DFT results

| Compound | System | Method | Remark | Result |
|---|---|---|---|---|
| β-trisilicon tetranitride | O in an interstitial position (O(i)), in the lowest form on its migration path | DFT (r2SCAN) | not checked against measurements | lowest principal elastic dipole moment at charge 0 (positive sign: defect expands the lattice) -1.5 eV; median of the three elastic dipole tensor eigenvalues for the defect with charge 0 (positive when the crystal tends to expand) 5.8 eV; largest eigenvalue of the defect force-dipole tensor at charge 0 (positive when the defect expands the lattice) 8.1 eV |
| gaseous CHF2CHF2 | name: 1,1,2,2-tetrafluoroethane | binary-encounter-Bethe (BEB) theory on Hartree-Fock orbitals with an ωB97M-V threshold | not checked against measurements; its ionization threshold is unsure | Maxwellian EII rate coefficient at kT_e = 2 eV 1.7e-17 m³/s; Maxwellian EII rate coefficient at kT_e = 3 eV 2.5e-16 m³/s; Maxwellian EII rate coefficient at kT_e = 5 eV 2.9e-15 m³/s; Maxwellian EII rate coefficient at kT_e = 10 eV 2.6e-14 m³/s |
| amorphous In-Ga-Zn-O (In:Ga:Zn = 2:1:1) | O atom (neighbours Ga at 2.03 Å (which has 5 O), In at 2.03 Å (4 O), In at 2.27 Å (5 O), In at 2.28 Å (5 O); 2.56 Å from the defect) at an O vacancy holding one H (charge +1; as H on metal; the missing O was bonded to 4 In; nearest metals In at 2.0 Å, In at 2.3 Å, In at 2.5 Å, In at 2.7 Å and In at 3.6 Å) | HSE06 on r²SCAN geometries | such values missed their lab check; a learned potential made the glass | nuclear quadrupole coupling constant C_Q of ¹⁷O -2.30 MHz; EFG asymmetry parameter η 0.44 |
| rubidium–strontium neutral-atom pair in isolation | lowest electronic state found, spin-unrestricted | scalar-relativistic MP2 | unlike r2SCAN's | 2M_S at R = 0.4 Å 3 |
| elementary step CH3CHCH* → CH3CCH* + H* on the N-terminated (10-11) surface of ε-phase TaN | - | harmonic transition-state theory on optB88-vdW//rev-vdW-DF2 | the same calculation in rev-vdW-DF2 missed its lab check on barriers | log10 of the rate constant of the forward reaction in s⁻¹ at 200 °C 10.3; log10 of the rate constant of the forward reaction in s⁻¹ at 300 °C 11.0; log10 of the rate constant of the forward reaction in s⁻¹ at 400 °C 11.4; log10(k_rev/s⁻¹) at 300 °C, per site at unit coverages 2.3 |
| CH3CH(CH3)NH_ads → CH3CH(CH3)N_ads + H_ads on silicon-terminated NiSi2(111) | - | optB88-vdW//rev-vdW-DF2 | the same calculation in rev-vdW-DF2 missed its lab check | intrinsic activation energy of the surface step, from the adsorbed reactant 1.70 eV |
| TiN(100) (clean surface) | O atom (bonded to S) of intact adsorbed MeSO3H, coverage 0.86 per nm² | PBEsol ΔSCF on r²SCAN+rVV10 geometries | its lab check passed, but had no case like this; at best metastable, as a reacted form is lower; the hole is probably overscreened in this small cell; a charge-transfer final state, so the main line may lie higher | oxygen 1s electron binding energy below the Fermi level after calibration against a single experimental peak 533.89 eV |
| orthorhombic Hf0.5Zr0.5O2(100) on amorphous SiO2 | O atom (bonded to 2 Zr at 2.06 to 2.23 Å and 2 Hf at 2.26 to 2.35 Å; 2.2 Å from the defect's centre; 2.4 Å into the orthorhombic Hf0.5Zr0.5O2 from the interface) at an O vacancy (charge +1; spin moment 1 μB; 3.0 Å into the orthorhombic Hf0.5Zr0.5O2 from the interface) in a stack | r²SCAN ΔSCF on HSE06 geometries | atoms' shifts narrowly missed their lab check; one small model of the interface; the alloy is an ordered stand-in; the mean of any spin-split line | core-level O 1s binding-energy shift (relative to the mean line inside the orthorhombic Hf0.5Zr0.5O2 without the defect) 0.38 eV |